the aqueous equilibrium [Fe(H2O)6]²⁺ + C3H3N2⁻ ⇌ [Fe(C3H4N2)(OH)(H2O)4]⁺ + H2O, ligand, in any protonation state: pyrazole by PBE0-D3(BJ)/SMD//B3LYP-D4 with no outer waters (remark: the same calculation in ωB97M-V/SMD missed its lab check; the method's mean absolute error on like measurements is 8.8 log units) -> log₁₀ K_bind (25 °C) 14.6
amorphous InGaZnO₄ quenched at 3 K/ps, O atom (bonded to 1 In and 2 Ga; 2.78 Å from the defect) at an O vacancy holding one H (charge -1; as H on metal; the missing O was bonded to 1 Ga and 2 Zn; nearest metals Ga at 1.8 Å, Zn at 2.0 Å, Zn at 2.7 Å, Ga at 3.0 Å and Ga at 3.3 Å) by LAK on r²SCAN geometries (remark: such values missed their lab check; a learned potential made the glass; metals trap two of the electrons, and in HSE06 such forms are almost never as stable as charge +1; includes a lasting rearrangement of the glass) -> C_Q (e²qQ/h) of ¹⁷O 4.31 MHz
amorphous In-Ga-Zn oxide (In:Ga:Zn = 5:1:6), O atom (neighbours Zn at 1.94 Å (which has 4 O), Zn at 2.01 Å (5 O), Zn at 2.04 Å (4 O), In at 2.05 Å (4 O)), defect-free, quenched sample 4 by r²SCAN (remark: not checked against measurements; a learned potential made the glass) -> initial-state chemical shift of the O 1s binding energy from its mean in the defect-free film 0.13 eV
pristine TiN (100) facet, O atom (in ClMoO2; bonded to Mo, and to Ti of the surface; one of 2 alike) of the adsorbed product of the step MoO2Cl2 → MoO2Cl* + Cl*, 0.86 nm⁻² coverage by r²SCAN+rVV10 (remark: the product may have lower forms) -> r(O-Mo) 1.87 Å, bond length between adsorbate O and surface Ti 1.89 Å, vertical position with respect to the top non-H surface atom prior to adsorption 2.1 Å
CH₂CH₂CH₂CHCH ring adsorbed on Co(0001) by rev-vdW-DF2 -> ΔE_ZPE upon adsorption -0.04 eV, net atoms-in-molecules (AIM) charge of the adsorbate -0.37 e, adsorption-induced work function change at a coverage of one adsorbate per 0.85 nm² -0.99 eV, highest harmonic vibrational frequency of the adsorbate 2999 cm⁻¹
EtI adsorbed on bare Cu(111), coverage 1.14 per nm², intact by r²SCAN+rVV10 -> E_def(surface) 0.03 eV, adsorbate distortion energy 0.02 eV, interaction energy of adsorbate and substrate frozen in their adsorbed geometries -0.90 eV, nonlocal dispersion component of E_ads -0.40 eV
pristine RuAl (110) facet, Al atom (in C2H6Al; bonded to 2 C, and to 2 Ru of the surface) of reacted AlMe2Cl (split into C2H6Al (on Ru) and Cl (on Al and Ru)), 1.00 nm⁻² coverage by PBEsol ΔSCF on r²SCAN+rVV10 geometries (remark: its lab check passed, but had no case like this; other products may be lower) -> aluminum 2p3/2 core-electron binding energy shift (ΔCEBE) from the same level in the substrate 0.94 eV
loss of O⁻ from gaseous CH₃OO⁻ to give OCH₃, parent molecule: methylperoxyl radical by ωB97M-V//ωB97X-D3(BJ) (remark: not checked against measurements) -> fragmentation energy at 0 K 2.19 eV
clean tungsten (110) surface, reaction Mo(cht)(CO)3 → C10H7MoO3* + H* (by C-H scission; Mo(cht)(CO)3 = tricarbonyl(cycloheptatriene)molybdenum) at a full inhibitor layer of trimethoxy(propyl)silane (bound by Si(nPr)(OMe)3 → SiC5H13O2* + CH2O* + ½ H2; 2.0 per nm²), in-plane cell area 1.48 nm², pressure of the gas 10 Pa by transition-state theory on r²SCAN+rVV10 (remark: not checked against measurements; a product has no bond to the surface, and might desorb; an unconfirmed saddle; the inhibitors move aside, over an unknown barrier; with estimated vibrations) -> common logarithm of the net per-site reaction rate in s⁻¹ at 150 °C, competition from other reactions ignored -17.8, common logarithm of the net per-site reaction rate in s⁻¹ at 250 °C, competition from other reactions ignored -15.3, common logarithm of the net per-site reaction rate in s⁻¹ at 350 °C, competition from other reactions ignored -13.6
clean molybdenum (110) surface, reaction Al(iBu)3 → Al(iBu)2* + iBu* (Al(iBu)3 = triisobutylaluminium), in-plane cell area 1.54 nm² by r²SCAN+rVV10 (remark: not checked against measurements) -> reaction energy before product desorption, relative to the separated reactants -3.68 eV
amorphous SiO₂ surface at a coverage of 4.1 OH per nm², Cl atom (bonded to Al; accepting an H bond from O; one of 2 alike) of intact adsorbed AlMeCl2, 0.69 nm⁻² coverage by r²SCAN on r²SCAN+rVV10 geometries (remark: one small patch, and a learned potential made the glass; the surface is metastable, as it has a lower form) -> Bader atomic charge q(Cl) in the electronic ground state -0.81 e, net Bader charge of the core-ionized chlorine atom, core-hole charge included 0.03 e, increase in the adsorbate's Bader electron population with the core hole (an overestimate of the charge transfer) 0.08, difference between the highest and lowest initial-state Cl 2p3/2 shifts of like atoms 0.25 eV
cubic AsIn (space group F4̄3m, #216), interstitial oxygen atom, using elemental reference phases for the atomic chemical potentials by HSE (remark: a lower state may be missing; not checked against measurements) -> defect formation energy with E_F halfway between the VBM and CBM -0.48 eV, lowest-formation-energy charge state at midgap 0.00 e, charge-state 0 formation energy (E_F at the VB maximum) -0.48 eV
H/4H-SiC(0001) (one H on every first-layer Si), reaction Si-H* + MoOCl4 → Si-MoOCl3* + HCl, in-plane cell area 0.98 nm² by r²SCAN+rVV10 (remark: this method missed its lab check on barriers; a lower path may exist; a spin crossing wasn't calculated; an electron probably moves on adsorption; on the hexagonally stacked one of this polytype's two terraces) -> reaction barrier from the adsorbed state 2.63 eV
hydroxylated monoclinic ZrO2(-111), with 4.5 bridging OH per nm², H2O adsorbed on a full inhibitor layer of acetic acid (bound by AcOH + OH* → C2H3O2* + H2O; 4.5 per nm²), 1.33 nm² cell by HSE06-D3(BJ)//r²SCAN+rVV10 (remark: r2SCAN+rVV10 missed its lab check on layers' densities and losses) -> ΔE_ads for the molecularly adsorbed state (negative = stable) -1.13 eV
reaction Al(CH3CH(CH2)CH3)(EtCp)* → Al(EtCp)* + CH3CH(CH2)CH3* on Al/Ir-terminated IrAl(110) by harmonic transition-state theory on optB88-vdW//rev-vdW-DF2 (remark: the same calculation in rev-vdW-DF2 missed its lab check on barriers; a much lower path may exist) -> base-10 logarithm of the forward reaction rate constant in s⁻¹ at 200 °C -0.9, base-10 logarithm of the forward reaction rate constant in s⁻¹ at 300 °C 1.8, base-10 logarithm of the forward reaction rate constant in s⁻¹ at 400 °C 3.6, log₁₀(k_−1/s⁻¹), reverse step, per site with θ = 1 for each reacting adsorbate, T = 300 °C 1.1
amorphous mixed oxide of indium, gallium and zinc in the atomic proportions 1:4:1, O atom (neighbours Ga at 1.82 Å (which has 4 O), Ga at 1.89 Å (4 O), Zn at 2.01 Å (5 O); 3.13 Å from the defect) at an O vacancy holding one H (charge +1; as H on metal; the missing O was bonded to 3 Ga; nearest metals Ga at 1.8 Å, Ga at 2.3 Å, Ga at 2.8 Å, Ga at 3.0 Å and Ga at 3.1 Å) by LAK ΔSCF on r²SCAN geometries (remark: not checked against measurements; a learned potential made the glass; without the cell's charged background, about 0.2 eV higher per unit of positive charge) -> O 1s chemical shift in binding energy, referenced to the average of all O sites in the defect-free film -0.28 eV
amorphous ternary oxide containing indium and gallium in a mole ratio of 1 to 2, 12 non-hydroxyl O atoms (those within 4 Å of the defect) at interstitial H (charge -1; as a hydroxyl; nearest metals Ga at 2.5 Å, In at 2.6 Å, Ga at 2.6 Å, In at 2.8 Å and Ga at 2.9 Å) by r²SCAN (remark: not checked against measurements; a learned potential made the glass; metals trap two of the electrons, and in HSE06 such forms are almost never as stable as charge +1; includes a lasting rearrangement of the glass; without the cell's charged background, about 0.2 eV higher per unit of positive charge) -> average initial-state O 1s BE shift vs. the same atoms in the defect-free cell -0.24 eV
monoclinic HfO2 (space group P21/c), As on Hf's site, net spin 1 μB at charge -4 and 0 μB at charge -5 by r²SCAN (remark: it has rearranged away from the named sites; one charge is never the lowest (negative U); such values missed their lab check) -> Franck–Condon shift d_FC in charge state -4, from the geometry of charge state -5 0.82 eV, Huang–Rhys factor in charge state -4, starting from the geometry of charge state -5 29, energy of the effective phonon mode at charge -4, 1D configuration coordinate for the -4/-5 transition 21 meV, Franck–Condon shift d_FC in charge state -5, from the geometry of charge state -4 0.81 eV, Huang–Rhys factor in charge state -5, starting from the geometry of charge state -4 28, energy of the effective phonon mode at charge -5, 1D configuration coordinate for the -4/-5 transition 21 meV
amorphous mixed oxide of indium, gallium and zinc in the atomic proportions 1:1:2, O atom (neighbours Zn at 1.94 Å (which has 4 O), Ga at 1.98 Å (4 O), In at 2.24 Å (5 O), In at 2.32 Å (6 O); 2.32 Å from the defect) at an O vacancy (charge +2; the missing O was bonded to 2 Ga and 1 Zn; nearest metals Ga at 2.1 Å, Zn at 2.4 Å, Zn at 3.1 Å, Ga at 3.2 Å and Zn at 3.5 Å), broadening of 1 eV, energy axis shifted so the ZnO peak matches experiment by LAK with a full core hole on r²SCAN geometries (remark: such values missed their lab check; a learned potential made the glass) -> E_onset (O K-edge, σ = 0.25 Mb) 531.90 eV, O K-edge XAS centroid (528–548 eV) 538.26 eV, O K-edge XANES peak energy (peak 1 of 2) 533.4 eV, O K-edge absorption peak energy (2nd of 2 peaks) 539.2 eV
a-Al₂O₃ with a surface OH coverage of 7.2 per nm², reaction GaCl3 → GaCl2* + Cl*, in-plane cell area 1.11 nm² by HSE06-D3(BJ)//r²SCAN+rVV10 (remark: r2SCAN+rVV10 missed its lab check on barriers; a higher saddle may lie on the way; one patch of a glass that a learned potential made; other bonds change too; the slab has a lower form) -> transition-state level, with the zero of energy at the separated reactants -1.85 eV
the gas-phase ion-pair formation e⁻ + SiOClBr → SiClBr⁺ + O⁻ + e⁻ by B2GP-PLYP-D3(BJ)//ωB97X-D3(BJ) (remark: not checked against measurements) -> thermochemical threshold at 0 K 13.40 eV
monoclinic (P21/c) Hf0.5Zr0.5O2 with Lu on 6.25% of the cation sites and compensating vacancies on 1.56% of the O sites, clamped to the polar phase's (111) plane at 0% biaxial strain, in its own lowest orientation, one quasi-random Hf15Zr15Lu2O63 cell by DFT-LDA (remark: not checked against measurements; the monoclinic phase is strongly distorted) -> pseudocubic lattice parameter, shortest axis 5.044 Å, b_pc (a_pc ≤ b_pc ≤ c_pc) 5.139 Å, longest edge of the pseudocubic cell 5.315 Å
2H-Se₂W, defect pair of selenium-site chlorine and an interstitial hydrogen atom, polytype 2H, measured unit-cell dimensions, charge q = 0 by r²SCAN -> average Bader charge of 2 Se atoms 3.9 Å from the defect center -0.53 e, average Bader charge of 2 W atoms 4.0 Å from the defect center 1.07 e, average Bader charge of 2 Se atoms 4.6 Å from the defect center -0.56 e, average Bader charge of 2 Se atoms 4.7 Å from the defect center -0.52 e, Bader atomic charge at a single W site (distance to defect centre: 5.1 Å) 1.07 e
gaseous YO(OH), name: hydroxooxoyttrium by ωB97M-V without VV10//ωB97X-D3(BJ) (remark: not checked against measurements) -> mean static electronic polarisability 6.28 Å^3
formation of the loosely bound complex NCl₂⁻ and a free H atom by DEA to NHCl₂ in the gas phase by ωB97M-V//ωB97X-D3(BJ) (remark: not checked against measurements) -> thermochemical threshold at 0 K 1.28 eV
saddle point for the gas-phase Rh(CH₂CHCH₂)(CO)₂ + HI → RhI(CO)₂ + CH₃CHCH₂ protonolysis reaction, singlet pathway, elementary step 1 of 2 by ωB97X-D3(BJ) -> separation of the hydrogen and carbon atoms between which the reaction forms a bond 2.42 Å, Mayer bond order of the new H–C bond made by the reaction 0.03
trimethylindium on a clean nickel (111) surface, coverage 1.20 per nm², reacted: split into InCH3 (on Ni) and 2 × CH3 (on Ni), 2 In-C bonds opened by vdW-DF2 (remark: the same calculation in r2SCAN+rVV10 missed its lab check; other products may be lower) -> reactive adsorption energy E_ads vs. gas-phase adsorbate (more negative = stronger binding) -1.45 eV
gas-phase reaction TaF5 → TaF4 + F by r²SCAN-D4//PBE0-D3(BJ) -> Δ_rH(298 K) 585.2 kJ/mol
O-vacancy defect near the interface of an amorphous Al₂O₃ film on amorphous InGaZn₄O₇, 2.6 Å from interface 2 in a-InGaZn₄O₇, coordinated by 3 In by HSE (remark: one site in one model; the glass itself may hold the carrier; not converged with the cell's size; a lower structure may be missing; this method missed its lab check; includes rebonding) -> ΔQ = (Σ m_i ΔR_i²)^½ between charge states +2 and 0 9.6 amu^½ Å
the gas-phase dissociative ionization e⁻ + IrCp(C2H4) → IrCp + C2H4⁺ + 2 e⁻ by ωB97M-V//ωB97X-D3(BJ) (remark: not checked against measurements; unsure, as CCSD(T) disagrees) -> thermochemical threshold at 0 K 13.07 eV
amorphous In-Ga-Zn oxide (In:Ga:Zn = 2:2:1), Ga atom (neighbours O at 1.80, 1.91, 2.02, 2.03 and 2.04 Å; nearest metal Ga at 2.82 Å; 3.0 Å from the defect) at interstitial H (charge 0; as H on metal; nearest metals Zn at 2.0 Å, Zn at 2.1 Å, Ga at 2.8 Å, Zn at 2.9 Å and Ga at 3.0 Å) by HSE06 on r²SCAN geometries (remark: a learned potential made the glass; this method's Ga and In couplings were 30 to 70% too small in two measured radicals; the isotropic part lacks core polarization; this form is never the stable one in HSE06) -> isotropic hyperfine parameter for ⁶⁹Ga -21.2 MHz, ⁶⁹Ga principal HFCC (smallest in magnitude) -20.1 MHz, intermediate-magnitude principal component of the gallium-69 hyperfine interaction -21.4 MHz, ⁶⁹Ga hyperfine principal value (largest in magnitude) -22.0 MHz
bare Ru(0001) versus methylated amorphous SiO2 (a model of SiOCH), with 2.8 Si-CH3 and 1.4 OH per nm², initial uptake of bis(ethylcyclopentadienyl)ruthenium after the inhibitor methoxytrimethylsilane (100 Pa; a full layer wherever it stays), precursor at 10 Pa by transition-state theory on optB88-vdW//r²SCAN+rVV10 (no better than guessing on published processes) (remark: r2SCAN+rVV10 missed its lab check on sticking probabilities; first steps on ideal surfaces, not a film's selectivity; one patch of a glass that a learned potential made; the limits are for a further step that takes 1 s or no time; the slab may have a lower form; this approach missed its lab check on selectivity; uptake on Ru(0001) is rough; uptake on SiOCH may be too high) -> lower limit of log10 of the uptake-rate ratio Ru(0001)/SiOCH at 150 °C 3.9, upper limit of log10(R_Ru(0001)/R_SiOCH) for uptake at 150 °C 7.6